{"compound": "Mg2Pb5S5Se2", "space_group": "Cm, no. 8", "method": "DFT (LDA)", "V/N [Å3/atom]": 24}